When a free-standing (100) film of 6 cation layers cut from polar orthorhombic (Pca21) Hf0.5Zr0.5O2 (polar axis c, Hf and Zr in alternate planes, 1×2 cell, bare, doped with 2 Sm for Hf and 1 O vacancy per 51 Å² cell, dopants in the middle layers) is calculated with LDA on r2SCAN+rVV10 geometries (remark: not checked against measurements; the doped film is only metastable; includes a rearrangement of a face), the solution energy of Sm taking up bixbyite Sm$_2$O$_3$ and giving off monoclinic HfO$_2$ is 0.513 eV per Sm. We ran ωB97M-V//ωB97X-D3(BJ) on the gas-phase dissociative electron attachment e⁻ + LaCl2(OSiMe3) → LaCl2⁻ + OSiMe3 (remark: not checked against measurements) and found that its thermodynamic energy threshold E$_{thr}$ at 0 K is 4.53 eV.